| crystal | system | theory | remark | result |
|---|---|---|---|---|
| slab model of the orthorhombic Pca21 HfO$_2$ (011) surface (free-standing, 8 cation layers) | polar c axis, bare surfaces | HSE06 on r²SCAN+rVV10 geometries | this method missed its lab check; it may have no barrier to the lower form; only metastable; the k-mesh can miss a band edge | bulk-based ionization potential (IP) of the positive polar face 5.96 eV; IE from the bulk valence band edge (P⁻ face) 8.14 eV |
| a free-standing (-111) film of 6 cation layers cut from monoclinic (P21/c) Hf0.5Zr0.5O2 | Hf and Zr in alternate planes, bare, doped with 1 N for O and 1 F for O per 44 Å² cell, dopants in the outermost cation layer | r²SCAN+rVV10 | not checked against measurements; the k-mesh can miss a band edge | ionisation potential of the dopant-side surface 6.45 eV; ionisation energy of the far face 6.84 eV; χ (dopant-side surface) 2.51 eV; E$_{EA}$ at the face opposite the dopant side 2.90 eV; calculated VBM–CBM gap (counting any surface states) 3.94 eV |